Calculated properties

1. AsTe2 (space group P-3m1, trigonal): r2SCAN+rVV10 heat of formation 0.02 eV atom⁻¹
2. wurtzite beryllium telluride, temperature: 300, bands: hse06, carriers: holes, doping: 19: AMSET (r2SCAN's bands fitted to HSE06's, without spin-orbit coupling) POP share of the total hole scattering rate at 300 K (pure crystal) 72 %, inverse hole lifetime due to polar phonons in the impurity-free crystal at 300 K 6.3 per ps, thermoelectric power from AMSET for 10¹⁹ holes/cm³ at 300 K 288 uV/K
3. Pd5Au2O8 (space group Immm, orthorhombic): DFT (r2SCAN) crystallographic density D_x 9.01 g/cm^3, E_hull (compound itself excluded from the hull) 13 meV atom⁻¹, cohesion energy 3.76 eV atom⁻¹, Fermi-level density of states 0.12 per eV per atom
4. Sc4Se3S2 (space group C2/m, monoclinic): r2SCAN+rVV10 crystallographic density D_x 4.18 g/cm^3, E_hull (compound itself excluded from the hull) 39 meV atom⁻¹, cohesion energy 5.49 eV atom⁻¹, Fermi-level density of states 0.41 per eV per atom
5. chalcopyrite lithium indium telluride: a learned potential, harmonic, on a structure that the potential relaxed and DFT didn't MLIP-predicted lowest ω_opt(Γ) (< 0 if imaginary) 45 cm^-1, maximum phonon frequency at Γ from a machine-learned interatomic potential (no NAC) 342 cm^-1, lowest vibrational wavenumber among modes that double the unit cell (machine-learned force field, negative when imaginary) 29 cm^-1, largest imaginary phonon frequency from a machine-learning potential (given as negative, 0 if none) 0 cm^-1, maximum phonon frequency (machine-learning potential) 344 cm^-1, first moment of the normalised phonon DOS from a machine-learned potential 159 cm^-1
6. alpha-magnesium orthosilicate: DFT (r2SCAN) ε_elec from r2SCAN 2.73
7. NiPdP4 (space group P2/m, monoclinic): DFT-PBEsol magnetization M 0.00 μB per atom
8. (120)-oriented Pd2B surface (space group Pnnm, orthorhombic): DFT (r2SCAN) surface energy 1.59 J m-2
9. La2GaN3 (space group Pnma, orthorhombic), no spin: r2SCANh heat of formation -1.25 eV atom⁻¹
10. HfTaN3 (space group R-3, rhombohedral), wavelength: 355, thickness: 2000, diameter: 80, bias: 5, gap: HSE06, bands: semilocal, permittivity: 11.3: HSE06, with r2SCAN's spin-orbit correction (remark: with an input set by hand) calculated absorber energy bandgap (E_g) in the photodiode 2.82 eV
11. (001)-oriented LiLa2Lu5Pd4 surface (space group P4/mmm, tetragonal): DFT (r2SCAN) surface energy 0.55 J m-2
12. Li5Cu2Al2 (space group P-3m1, trigonal): DFT (r2SCAN) heat of formation -0.14 eV atom⁻¹